Calculated properties

| formula | case | theory | remark | result |
|---|---|---|---|---|
| gaseous GeCl(OMe) | name: chloro(methoxo)germanium | binary-encounter-Bethe (BEB) theory on G0W0 levels//ωB97X-D3(BJ) | not checked against measurements | σ_ion (total, electron impact, 12 eV) 0.362 Å²; σ_ion (total, electron impact, 15 eV) 1.86 Å²; σ_ion (total, electron impact, 20 eV) 4.55 Å²; σ_ion (total, electron impact, 30 eV) 8.26 Å²; σ_ion (total, electron impact, 50 eV) 11.2 Å²; σ_ion (total, electron impact, 70 eV) 11.7 Å² |
| gaseous IrF3 | name: iridium trifluoride | binary-encounter-Bethe (BEB) theory on G0W0 levels//ωB97X-D3(BJ) | not checked against measurements | σ_ion (total, electron impact, 12 eV) 0.115 Å²; σ_ion (total, electron impact, 15 eV) 0.666 Å²; σ_ion (total, electron impact, 20 eV) 2.23 Å²; σ_ion (total, electron impact, 30 eV) 5.00 Å²; σ_ion (total, electron impact, 50 eV) 7.69 Å²; σ_ion (total, electron impact, 70 eV) 8.71 Å² |
| gaseous TiCl4(NCMe) | name: (acetonitrile)tetrachlorotitanium | binary-encounter-Bethe (BEB) theory on G0W0 levels//ωB97X-D3(BJ) | not checked against measurements | σ_ion (total, electron impact, 12 eV) 0.515 Å²; σ_ion (total, electron impact, 15 eV) 3.75 Å²; σ_ion (total, electron impact, 20 eV) 9.40 Å²; σ_ion (total, electron impact, 30 eV) 17.0 Å²; σ_ion (total, electron impact, 50 eV) 23.0 Å²; σ_ion (total, electron impact, 70 eV) 24.1 Å² |
| gaseous GaCl2(OSiMe3) | name: dichloro(trimethylsiloxo)gallium | binary-encounter-Bethe (BEB) theory on G0W0 levels//ωB97X-D3(BJ) | not checked against measurements | σ_ion (total, electron impact, 12 eV) 0.253 Å²; σ_ion (total, electron impact, 15 eV) 2.57 Å²; σ_ion (total, electron impact, 20 eV) 8.16 Å²; σ_ion (total, electron impact, 30 eV) 15.7 Å²; σ_ion (total, electron impact, 50 eV) 21.9 Å²; σ_ion (total, electron impact, 70 eV) 23.1 Å² |
| gaseous SiMe(OEt)3 | name: triethoxy(methyl)silane | binary-encounter-Bethe (BEB) theory on G0W0 levels//ωB97X-D3(BJ) | not checked against measurements | σ_ion (total, electron impact, 12 eV) 0.474 Å²; σ_ion (total, electron impact, 15 eV) 2.82 Å²; σ_ion (total, electron impact, 20 eV) 9.01 Å²; σ_ion (total, electron impact, 30 eV) 18.5 Å²; σ_ion (total, electron impact, 50 eV) 26.7 Å²; σ_ion (total, electron impact, 70 eV) 28.7 Å² |
| gaseous PtO(OH) | name: hydroxooxoplatinum | binary-encounter-Bethe (BEB) theory on G0W0 levels//ωB97X-D3(BJ) | not checked against measurements | σ_ion (total, electron impact, 12 eV) 0.259 Å²; σ_ion (total, electron impact, 15 eV) 1.23 Å²; σ_ion (total, electron impact, 20 eV) 3.23 Å²; σ_ion (total, electron impact, 30 eV) 6.05 Å²; σ_ion (total, electron impact, 50 eV) 8.56 Å²; σ_ion (total, electron impact, 70 eV) 9.30 Å² |
| gaseous InCl2(OCH2CF3) | name: dichloro(2,2,2-trifluoroethoxo)indium | binary-encounter-Bethe (BEB) theory on Hartree-Fock orbitals with an ωB97M-V threshold | not checked against measurements | σ_ion (total, electron impact, 12 eV) 0.102 Å²; σ_ion (total, electron impact, 15 eV) 1.22 Å² |
| gaseous CoOCl2 | name: dichlorooxocobalt | binary-encounter-Bethe (BEB) theory on Hartree-Fock orbitals with an ωB97M-V threshold | not checked against measurements; Hartree-Fock's electronic state differs from DFT's, so it's rougher | σ_ion (total, electron impact, 12 eV) 0.0198 Å² |
| gaseous CF3CF=CHF | name: (Z)-1,2,3,3,3-pentafluoropropene | binary-encounter-Bethe (BEB) theory on G0W0 levels//ωB97X-D3(BJ) | not checked against measurements | σ_ion (total, electron impact, 12 eV) 0.0602 Å²; σ_ion (total, electron impact, 15 eV) 0.299 Å²; σ_ion (total, electron impact, 20 eV) 1.44 Å²; σ_ion (total, electron impact, 30 eV) 4.62 Å²; σ_ion (total, electron impact, 50 eV) 8.34 Å²; σ_ion (total, electron impact, 70 eV) 9.94 Å² |
| gaseous MoF3Cl2 | name: dichlorotrifluoromolybdenum | binary-encounter-Bethe (BEB) theory on G0W0 levels//ωB97X-D3(BJ) | not checked against measurements | σ_ion (total, electron impact, 12 eV) 0.0911 Å²; σ_ion (total, electron impact, 15 eV) 1.06 Å²; σ_ion (total, electron impact, 20 eV) 3.81 Å²; σ_ion (total, electron impact, 30 eV) 8.26 Å²; σ_ion (total, electron impact, 50 eV) 12.4 Å²; σ_ion (total, electron impact, 70 eV) 13.7 Å² |
| gaseous Sb(NCO)3 | name: tris(isocyanato)antimony | binary-encounter-Bethe (BEB) theory on G0W0 levels//ωB97X-D3(BJ) | not checked against measurements | σ_ion (total, electron impact, 12 eV) 0.194 Å²; σ_ion (total, electron impact, 15 eV) 1.54 Å²; σ_ion (total, electron impact, 20 eV) 4.67 Å²; σ_ion (total, electron impact, 30 eV) 10.1 Å²; σ_ion (total, electron impact, 50 eV) 15.3 Å²; σ_ion (total, electron impact, 70 eV) 16.9 Å² |
| gaseous NbCl4(NHMe) | name: tetrachloro(methylamido)niobium | binary-encounter-Bethe (BEB) theory on G0W0 levels//ωB97X-D3(BJ) | not checked against measurements | σ_ion (total, electron impact, 12 eV) 0.465 Å²; σ_ion (total, electron impact, 15 eV) 3.48 Å²; σ_ion (total, electron impact, 20 eV) 9.29 Å²; σ_ion (total, electron impact, 30 eV) 16.9 Å²; σ_ion (total, electron impact, 50 eV) 22.8 Å²; σ_ion (total, electron impact, 70 eV) 23.8 Å² |
| gaseous HfCl3(OEt) | name: trichloro(ethoxo)hafnium | binary-encounter-Bethe (BEB) theory on G0W0 levels//ωB97X-D3(BJ) | not checked against measurements | σ_ion (total, electron impact, 12 eV) 0.115 Å²; σ_ion (total, electron impact, 15 eV) 2.58 Å²; σ_ion (total, electron impact, 20 eV) 7.66 Å²; σ_ion (total, electron impact, 30 eV) 14.6 Å²; σ_ion (total, electron impact, 50 eV) 20.1 Å²; σ_ion (total, electron impact, 70 eV) 21.3 Å² |
| gaseous SiH3CH2SiH2Me | name: 1,3-disilabutane | binary-encounter-Bethe (BEB) theory on G0W0 levels//ωB97X-D3(BJ) | not checked against measurements | σ_ion (total, electron impact, 12 eV) 0.195 Å²; σ_ion (total, electron impact, 15 eV) 2.03 Å²; σ_ion (total, electron impact, 20 eV) 5.85 Å²; σ_ion (total, electron impact, 30 eV) 11.0 Å²; σ_ion (total, electron impact, 50 eV) 14.4 Å²; σ_ion (total, electron impact, 70 eV) 14.8 Å² |
| gaseous SeO | name: selenium monoxide | binary-encounter-Bethe (BEB) theory on G0W0 levels//ωB97X-D3(BJ) | not checked against measurements | σ_ion (total, electron impact, 12 eV) 0.235 Å²; σ_ion (total, electron impact, 15 eV) 0.806 Å²; σ_ion (total, electron impact, 20 eV) 1.99 Å²; σ_ion (total, electron impact, 30 eV) 3.63 Å²; σ_ion (total, electron impact, 50 eV) 5.00 Å²; σ_ion (total, electron impact, 70 eV) 5.31 Å² |
| gaseous SiCl3Br | name: bromotrichlorosilane | binary-encounter-Bethe (BEB) theory on G0W0 levels//ωB97X-D3(BJ) | not checked against measurements | σ_ion (total, electron impact, 12 eV) 0.124 Å²; σ_ion (total, electron impact, 15 eV) 2.02 Å²; σ_ion (total, electron impact, 20 eV) 6.22 Å²; σ_ion (total, electron impact, 30 eV) 11.7 Å²; σ_ion (total, electron impact, 50 eV) 15.9 Å²; σ_ion (total, electron impact, 70 eV) 16.5 Å² |
| gaseous ZnMe(NCO) | name: (isocyanato)(methyl)zinc | binary-encounter-Bethe (BEB) theory on G0W0 levels//ωB97X-D3(BJ) | not checked against measurements | σ_ion (total, electron impact, 12 eV) 0.271 Å²; σ_ion (total, electron impact, 15 eV) 1.10 Å²; σ_ion (total, electron impact, 20 eV) 3.19 Å²; σ_ion (total, electron impact, 30 eV) 6.42 Å²; σ_ion (total, electron impact, 50 eV) 9.45 Å²; σ_ion (total, electron impact, 70 eV) 10.4 Å² |
| gaseous BMe3(PH3) | name: trimethyl(phosphine)boron | binary-encounter-Bethe (BEB) theory on G0W0 levels//ωB97X-D3(BJ) | not checked against measurements | σ_ion (total, electron impact, 12 eV) 0.709 Å²; σ_ion (total, electron impact, 15 eV) 2.62 Å²; σ_ion (total, electron impact, 20 eV) 6.95 Å²; σ_ion (total, electron impact, 30 eV) 12.8 Å²; σ_ion (total, electron impact, 50 eV) 17.0 Å²; σ_ion (total, electron impact, 70 eV) 17.6 Å² |
| gaseous ZnCl2(OMe2) | name: dichloro(dimethyl ether)zinc | binary-encounter-Bethe (BEB) theory on G0W0 levels//ωB97X-D3(BJ) | not checked against measurements | σ_ion (total, electron impact, 12 eV) 0.359 Å²; σ_ion (total, electron impact, 15 eV) 2.24 Å²; σ_ion (total, electron impact, 20 eV) 5.69 Å²; σ_ion (total, electron impact, 30 eV) 10.8 Å²; σ_ion (total, electron impact, 50 eV) 15.3 Å²; σ_ion (total, electron impact, 70 eV) 16.5 Å² |
| gaseous B(OMe)3 | name: trimethoxyborane | binary-encounter-Bethe (BEB) theory on G0W0 levels//ωB97X-D3(BJ) | not checked against measurements | σ_ion (total, electron impact, 12 eV) 0.160 Å²; σ_ion (total, electron impact, 15 eV) 1.31 Å²; σ_ion (total, electron impact, 20 eV) 4.42 Å²; σ_ion (total, electron impact, 30 eV) 9.52 Å²; σ_ion (total, electron impact, 50 eV) 14.2 Å²; σ_ion (total, electron impact, 70 eV) 15.6 Å² |
| gaseous MnOF | name: fluorooxomanganese | binary-encounter-Bethe (BEB) theory on G0W0 levels//ωB97X-D3(BJ) | not checked against measurements; spin-contaminated | σ_ion (total, electron impact, 12 eV) 0.0541 Å²; σ_ion (total, electron impact, 15 eV) 0.486 Å²; σ_ion (total, electron impact, 20 eV) 1.73 Å²; σ_ion (total, electron impact, 30 eV) 3.53 Å²; σ_ion (total, electron impact, 50 eV) 5.34 Å²; σ_ion (total, electron impact, 70 eV) 6.06 Å² |
| gaseous ZrMeCl3 | name: trichloro(methyl)zirconium | binary-encounter-Bethe (BEB) theory on G0W0 levels//ωB97X-D3(BJ) | not checked against measurements | σ_ion (total, electron impact, 12 eV) 0.145 Å²; σ_ion (total, electron impact, 15 eV) 2.38 Å²; σ_ion (total, electron impact, 20 eV) 6.88 Å²; σ_ion (total, electron impact, 30 eV) 12.6 Å²; σ_ion (total, electron impact, 50 eV) 16.9 Å²; σ_ion (total, electron impact, 70 eV) 17.6 Å² |
| gaseous AlMeCl2 | name: dichloro(methyl)aluminium | binary-encounter-Bethe (BEB) theory on G0W0 levels//ωB97X-D3(BJ) | not checked against measurements | σ_ion (total, electron impact, 12 eV) 0.0667 Å²; σ_ion (total, electron impact, 15 eV) 1.55 Å²; σ_ion (total, electron impact, 20 eV) 4.85 Å²; σ_ion (total, electron impact, 30 eV) 9.09 Å²; σ_ion (total, electron impact, 50 eV) 12.2 Å²; σ_ion (total, electron impact, 70 eV) 12.7 Å² |
| gaseous Hf(O)H2 | name: dihydridooxohafnium | binary-encounter-Bethe (BEB) theory on G0W0 levels//ωB97X-D3(BJ) | not checked against measurements | σ_ion (total, electron impact, 12 eV) 0.415 Å²; σ_ion (total, electron impact, 15 eV) 1.81 Å²; σ_ion (total, electron impact, 20 eV) 3.68 Å²; σ_ion (total, electron impact, 30 eV) 5.80 Å²; σ_ion (total, electron impact, 50 eV) 7.32 Å²; σ_ion (total, electron impact, 70 eV) 7.63 Å² |